First-principles data

We ran AM05 on monoclinic Ag1 In1 O1 S1 (#10) (remark: doubtful: it includes the strain energy of another functional's geometry) and found that its energy of mixing from AgInO2 and AgInS2 in the R-3m structure is 111.5 meV/atom.